Within r²SCAN with HSE06 band edges, N-site Si in wurtzite GaN is found to have a full width at half maximum of the emission band at 300 K for hole capture at charge -1 of 0.43 eV. O-site C in Ba3SiO5 (I4/mcm, tetragonal) (site 16l at 0.13 0.63 0.34) was studied in r²SCAN with HSE06 band edges (remark: further charges may be stable), where its spectral width of the emission at T = 300 K (e⁻ capture, initial q = 0) equals 0.60 eV. Within DD-RSH-CAM, O vacancy in Mg2V2O7 (P-1) (site 2i at 0.32 0.26 0.23) (remark: further charges may be stable) is found to have a spectral width of the emission at T = 300 K (e⁻ capture, initial q = +2) of 0.91 eV. Within r²SCAN with HSE06 band edges, Li on Ca's site in CaP4O11 (Cmce) (remark: further charges may be stable) is found to have a spectral width of the emission at T = 300 K (e⁻ capture, initial q = 0) of 0.94 eV.